DFT results

zircon-type ScPO4(110) slab, thickness t = 9.3 Å
functional: DFT (PBEsol)
electron affinity (EA): 3.6 eV

Th3Na [Pm-3m]
functional: DFT-LDA
N(E) within ~0.2 eV of E_F: 1.552 states/eV per atom

AlInN2(010) slab [Cm], thickness t = 6.6 Å
functional: HSE06@PBE
calculated energy gap: 2.2 eV
lab value: Al0.5In0.5N (alloy, wurtzite, P63mc): optical gap 2.56 eV (film, sputtered on sapphire, degenerate n-type 10^20-10^21 cm-3, Burstein-Moss shifted)

GaScY6N8 [C2/m]
functional: r2SCAN+rVV10+SOC
remark: doubtful: it includes the strain energy of another functional's geometry
E_form: -1.8 eV atom⁻¹